DFT results

formula, space group, system, method, remark, result
sapphire (alumina), -, "vacancy–carbon defect pair (v_O–C_O), in the energetically most favorable arrangement on its migration route", PBEsol, a rival form or path lies close; not checked against measurements, relaxation volume of the defect with charge 0 7.9 Å3
beta-Si3N4, P63/m, "B on Si's site next to P on Si's site, in its lowest form at each charge", r2SCAN, the pair may not be bound; not checked against measurements, "relaxation volume of the defect with charge -2, electron chemical potential at the VBM -4.4 Å3; defect relaxation volume in charge state -2 at EF = E_CBM -9.0 Å3; sensitivity of the defect formation energy to biaxial tensile strain in the (001) plane, charge state -2, electron chemical potential at the VBM 4 meV/%; dE_f/dε for uniaxial stress ∥ [100] (ε > 0 in tension, q = -2, EF = E_VBM, min. over orientations) -25 meV/%; upper limit over orientations of the formation energy vs. tensile strain slope, uniaxial stress along [100], charge -2, Fermi energy at the valence band edge 27 meV/%"
4H-SiC, P63mc, "Si on C's site, in its lowest form at each charge", DD-r2SCAN, not checked against measurements, "relaxation volume of the defect with charge 0 15.7 Å3; strain derivative of the formation energy in charge state 0 under tensile biaxial strain in the (001) plane -414 meV/%; slope of defect formation energy vs. axial tensile strain, uniaxial stress in the [100] direction, q = 0 -165 meV/%"
HfO2, Pca21, "interstitial Au, in the lowest form on its migration path", PBEsol, a rival form or path lies close; not checked against measurements, "relaxation volume of the defect with charge +3, electron chemical potential at the VBM 22.0 Å3; defect relaxation volume in charge state +3 at EF = E_CBM 27.5 Å3"
diamond cubic silicon, "Fd-3m, No. 227", "interstitial carbon (C_i), lowest formation energy configuration for each q", HSE06, -, "relaxation volume of the defect with charge -1, electron chemical potential at the VBM 6.0 Å3; defect relaxation volume in charge state -1 at EF = E_CBM 8.8 Å3; (dE_f/dε_∥)_min over orientations, (001) biaxial strain, tension positive, q = -1, EF = E_VBM -144 meV/%; upper bound over defect orientations of the formation energy change per unit tensile biaxial strain in the (001) plane, charge -1, Fermi level at VBM 151 meV/%; dE_f/dε for uniaxial stress ∥ [110] (ε > 0 in tension, q = -1, EF = E_VBM, min. over orientations) -70 meV/%; upper limit over orientations of the formation energy vs. tensile strain slope, uniaxial stress along [110], charge -1, Fermi energy at the valence band edge 119 meV/%"
L12 scandium trialuminide, -, nickel substitutional on aluminum (Ni_Al), RPBE, not checked against measurements, "Ω_rel -5.7 Å3; min. slope of formation energy vs. (001) in-plane biaxial tensile strain across orientational variants of the defect 29 meV/%; biaxial strain coefficient of the defect formation energy ((001) plane, tensile positive), highest value over all orientations 55 meV/%; lowest slope of formation energy vs. tensile strain among defect orientations, uniaxial stress along [100] 12 meV/%; dE_f/dε for uniaxial stress ∥ [100] (ε > 0 in tension, max. over orientations) 33 meV/%"
monoclinic HZO (HfZrO4), "Pc, No. 7", "gallium–fluorine defect pair (Ga_Hf–F_O), atomically ordered alloy, global-minimum geometry for each charge state q", DD-r2SCAN, not checked against measurements, "relaxation volume of the defect with charge 0 -0.9 Å3; strain derivative of the formation energy in charge state 0 under tensile biaxial strain in the (001) plane 9 meV/%; slope of defect formation energy vs. axial tensile strain, uniaxial stress in the [100] direction, q = 0 -19 meV/%"
wurtzite GaN, P63mc, "In on Ga's site next to a vacancy of Ga, in the lowest form on its migration path", r2SCAN, a rival form or path lies close; not checked against measurements, "relaxation volume of the defect with charge -3, electron chemical potential at the VBM 11.4 Å3; defect relaxation volume in charge state -3 at EF = E_CBM -5.7 Å3"
α-quartz silica, -, "vacancy–arsenic defect pair (v_O–As_Si), lowest formation energy configuration for each q", HSEsol, not checked against measurements, "relaxation volume of the defect with charge -1, electron chemical potential at the VBM 4.0 Å3; defect relaxation volume in charge state -1 at EF = E_CBM -12.7 Å3; sensitivity of the defect formation energy to biaxial tensile strain in the (001) plane, charge state -1, electron chemical potential at the VBM -16 meV/%; dE_f/dε for uniaxial stress ∥ [100] (ε > 0 in tension, q = -1, EF = E_VBM, min. over orientations) -33 meV/%; upper limit over orientations of the formation energy vs. tensile strain slope, uniaxial stress along [100], charge -1, Fermi energy at the valence band edge 19 meV/%"
fluorite calcium fluoride, -, "sodium substitutional on calcium (Na_Ca), lowest formation energy configuration for each q", HSE06, not checked against measurements, relaxation volume of the defect with charge 0 4.0 Å3
B31 nickel monosilicide, -, indium substitutional on nickel (In_Ni), r2SCAN, not checked against measurements, "Ω_rel 15.3 Å3; strain derivative of the formation energy under tensile biaxial strain in the (001) plane -257 meV/%; dE_f/dε (uniaxial stress ∥ [100], tensile ε > 0) -47 meV/%"
α-germanium, -, "hydrogen–carbon defect pair (H_i–C_Ge), lowest formation energy configuration for each q", DD-r2SCAN, -, "relaxation volume of the defect with charge 0 -10.1 Å3; strain derivative of the formation energy in charge state 0 under tensile biaxial strain in the (001) plane 61 meV/%; dE_f/dε for uniaxial stress ∥ [110] (ε > 0 in tension, q = 0, min. over orientations) -22 meV/%; highest slope of formation energy vs. tensile strain among defect orientations, uniaxial stress along [110], charge 0 82 meV/%"
cubic trinickel silicide (Ni3Si), "Pm-3m, No. 221", silicon on the nickel site (Si_Ni), r2SCAN, -, "relaxation volume in a 128-site supercell 1.7 Å3; Q_Bader(Si), antisite 0.45 e"
monoclinic gallium oxide, -, "magnesium substitutional on gallium (Mg_Ga), lowest formation energy configuration for each q", DD-r2SCAN, not checked against measurements, relaxation volume of the defect with charge 0 4.1 Å3
wurtzite AlN, P63mc, "Mo on Al's site, in its lowest form at each charge", DD-r2SCAN, not checked against measurements, "relaxation volume of the defect with charge +1, electron chemical potential at the VBM 5.3 Å3; defect relaxation volume in charge state +1 at EF = E_CBM 12.3 Å3; sensitivity of the defect formation energy to biaxial tensile strain in the (001) plane, charge state +1, electron chemical potential at the VBM -78 meV/%; dE_f/dε (uniaxial stress ∥ [100], tensile ε > 0, q = +1, EF = E_VBM) -28 meV/%"
zinc-blende SiGe, "F-43m, No. 216", "silicon self-interstitial (Si_i), atomically ordered alloy, global-minimum geometry for each charge state q", r2SCAN, not checked against measurements, "relaxation volume of the defect with charge 0 15.2 Å3; minimum dE_f/dε over defect orientations for biaxial tensile strain in the (001) plane, charge state 0 -134 meV/%; upper bound over defect orientations of the formation energy change per unit tensile biaxial strain in the (001) plane, defect charge 0 -88 meV/%; dE_f/dε for uniaxial stress ∥ [110] (ε > 0 in tension, q = 0, min. over orientations) -119 meV/%; highest slope of formation energy vs. tensile strain among defect orientations, uniaxial stress along [110], charge 0 -10 meV/%"